Calculated properties

[PBE+D4] In2 N1 P1 in P3m1: DOS within ~0.2 eV of EF = 0.123 states/eV per atom
[DFT-PBEsol] FePtNi2 in Cmmm: DOS within ~0.2 eV of EF = 1.042 states/eV per atom, ⟨vF⟩ = 2.766 10⁵ m/s, spin polarisation of the electronic states near the Fermi level = -60.00 %, max. atomic spin moment ms = 2.900 μB, direction-averaged Drude plasma frequency = 5.581 eV, mean ρ0 × λ over crystal directions = 7.270 10⁻¹⁶ Ω m²
[DFT-PBE] fluorite-type germanium dioxide (remark: doubtful): DOS within ~0.2 eV of EF = 0.042 states/eV per atom
[DFT (r2SCAN)] C3 Ge1 Si4 in R3m: DOS within ~0.2 eV of EF = 0.216 states/eV per atom